Calculated properties

When GeSbTe<sub>3</sub> [P2<sub>1</sub>/m] is calculated with MVS (remark: doubtful), the density of states within about 0.2 eV of the Fermi level is 0.476 states/eV per atom.
We ran DFT (r2SCAN) on Sn<sub>8</sub>GeSi [I-4] and found that its density of states within about 0.2 eV of the Fermi level is 0.013 states/eV per atom.
When BaIn<sub>2</sub>Ga<sub>2</sub> [I4/mmm] (under an applied pressure of 6 GPa) is calculated with DFT (PBEsol), the density of states within about 0.2 eV of the Fermi level is 0.210 states/eV per atom.
When RuPt<sub>4</sub> [R-3m] is calculated with optB88-vdW, the density of states within about 0.2 eV of the Fermi level is 1.470 states/eV per atom.
We ran DFT-LDA on WRh [P4/mmm] and found that its density of states within about 0.2 eV of the Fermi level is 0.475 states/eV per atom and its mean Fermi velocity is 7.521 10⁵ m/s.
When ScRuCo<sub>2</sub>C [P4/mmm] is calculated with hybrid DFT (HSE06), the density of states within about 0.2 eV of the Fermi level is 0.290 states/eV per atom, the spin polarisation near the Fermi level is 34.54 % and the largest spin moment on one atom is 1.703 μB.
When V<sub>3</sub>Cr [P4/mmm] is calculated with DFT (PBEsol), the density of states within about 0.2 eV of the Fermi level is 1.410 states/eV per atom and the mean Fermi velocity is 3.787 10⁵ m/s.
We ran rSCAN on rock-salt GaTe and found that its density of states within about 0.2 eV of the Fermi level is 0.397 states/eV per atom and its mean Fermi velocity is 11.37 10⁵ m/s.
When RuGe [P6/mmm] is calculated with DFT (r2SCAN), the density of states within about 0.2 eV of the Fermi level is 1.074 states/eV per atom.
We ran hybrid DFT (HSE06) on AuAg [Fd-3m] (remark: doubtful) and found that its density of states within about 0.2 eV of the Fermi level is 0.262 states/eV per atom.
When CaLa2GeN [P4/mmm] (on the lattice of CaLa2SnN) is calculated with TM, the density of states within about 0.2 eV of the Fermi level is 0.470 states/eV per atom.
We ran DFT (r2SCAN) on TiAl<sub>4</sub> [R-3m] and found that its density of states within about 0.2 eV of the Fermi level is 0.495 states/eV per atom, its Drude plasma energy (mean over directions) is 6.135 eV, its Drude plasma energy (in the basal plane) is 7.158 eV, its Drude plasma energy (along c) is 3.234 eV, its resistivity times mean free path, ρλ (mean over directions) is 10.35 10⁻¹⁶ Ω m² and its resistivity times mean free path, ρλ (in the basal plane) is 7.855 10⁻¹⁶ Ω m².
When Ti<sub>2</sub>Cd [I4/mmm] (at the lattice parameters of Ti<sub>2</sub>Ir) is calculated with DFT (r2SCAN), the density of states within about 0.2 eV of the Fermi level is 0.735 states/eV per atom and the mean Fermi velocity is 3.331 10⁵ m/s.
When Ir<sub>2</sub>Si [Fm-3m] is calculated with hybrid DFT (HSE06), the density of states within about 0.2 eV of the Fermi level is 0.607 states/eV per atom and the mean Fermi velocity is 8.170 10⁵ m/s.
When PbSiGe<sub>2</sub> [Pmm2] (at the lattice parameters of SnSiGe<sub>2</sub>) is calculated with DFT-LDA, the density of states within about 0.2 eV of the Fermi level is 0.059 states/eV per atom.
When RuCoAl<sub>2</sub> [Cmmm] is calculated with DFT-LDA, the density of states within about 0.2 eV of the Fermi level is 0.630 states/eV per atom.
We ran optB86b-vdW on BaNi<sub>2</sub>Al<sub>2</sub> [C2/m] (at the lattice parameters of BaNi<sub>2</sub>Ga<sub>2</sub>) and found that its density of states within about 0.2 eV of the Fermi level is 0.713 states/eV per atom.
When SrAlGa<sub>4</sub> [P6/mmm] is calculated with hybrid DFT (HSE06) (remark: doubtful), the density of states within about 0.2 eV of the Fermi level is 0.334 states/eV per atom.
We ran r²SCAN+SOC on Ta8Al [I4/mmm] (-1% biaxial strain in the (001) plane) and found that its density of states within about 0.2 eV of the Fermi level is 0.956 states/eV per atom, its energy relative to the unstrained cell is 2.209 meV/atom and its mean in-plane stress, positive in tension is -2.131 GPa.
We ran TASK on InAlO<sub>3</sub> [Pm-3m] (at the lattice parameters of LaAlO<sub>3</sub>) and found that its density of states within about 0.2 eV of the Fermi level is 0.208 states/eV per atom.
When NiAl<sub>5</sub> [C2/m] is calculated with r²SCAN+rVV10, the density of states within about 0.2 eV of the Fermi level is 0.363 states/eV per atom, the Drude plasma energy (mean over directions) is 7.534 eV and the resistivity times mean free path, ρλ (mean over directions) is 8.941 10⁻¹⁶ Ω m².
We ran DFT (PBEsol) on ScPdAg [Cmcm] and found that its density of states within about 0.2 eV of the Fermi level is 0.485 states/eV per atom, its shear modulus (Hill average) is 38.96 GPa, its Young's modulus (Hill average) is 105.5 GPa, its Poisson's ratio (Hill average) is 0.353, its longitudinal speed of sound in a polycrystal is 4.513 km/s and its transverse speed of sound in a polycrystal is 2.149 km/s.
We ran DFT (PBEsol) on Au4CuIn [C2/m] (on the lattice of Au4AgIn) and found that its density of states within about 0.2 eV of the Fermi level is 0.339 states/eV per atom, its Drude plasma energy (mean over directions) is 7.752 eV and its resistivity times mean free path, ρλ (mean over directions) is 9.475 10⁻¹⁶ Ω m².
When Ti2WNi [P4/mmm] is calculated with WC, the density of states within about 0.2 eV of the Fermi level is 0.913 states/eV per atom and the mean Fermi velocity is 3.304 10⁵ m/s.